DFT results

CdZn7S6Te2 (P3m1) | GGA-PBEsol | unit-cell edge length a 3.954 Å | lattice constant c 25.97 Å | ρ 4.805 g/cc | ⟨dNN⟩ 2.367 Å | min. Zn–1NN distance 2.300 Å | longest Zn bond length in the first coordination shell 2.618 Å
W2MoN3 (Imm2) | GGA-PBEsol | volume per atom 10.0 Å³/atom
BiSeCl (Pnma) | GGA-PBE | effective mass of electrons 0.35 m_e
SnCdBi4Te8, two-dimensional structure | HSE06@PBE | computed VBM–CBM gap 0.57 eV
h-BN (P63/mmc) | GFN1-xTB (tight binding) | effective mass of electrons 0.71 m_e
Sn3ZnO4 (Pmm2), (001) in-plane biaxial strain of +1% | LDA | computed VBM–CBM gap 0.69 eV
LaTiO2S (P4/mmm) | r²SCAN | volume per atom 15.2 Å³/atom
InBN2 (R3m) | optB88-vdW (remark: doubtful: it includes the strain energy of another functional's geometry) | enthalpy of formation 0.08 eV/atom
AlB2 (aluminum diboride) (P6/mmm), -4.5% equibiaxial strain in (0001), other strain components zero | GGA-PBEsol | lowest zone-center optical phonon frequency (negative if imaginary) 356.4 cm^-1
ordered Cs0.5Na0.5PbBr3 (P4/mmm), under an applied pressure of 3 GPa | GGA-PBE | computed direct band gap 1.388 eV
cubic CsSnBr3 (Pm-3m), +2.4% biaxial strain in the (111) plane, other dimensions held | GGA-PBEsol (remark: doubtful) | strain energy 6.178 meV per atom
MoNbSi4 (Amm2) | PET-MAD-S 1.6 (machine-learned potential) (remark: doubtful: it relaxed to a cell whose proportions differ from the given one's by over 8%; without LO-TO splitting) | maximum zone-center phonon frequency (no LO-TO splitting) 428 cm^-1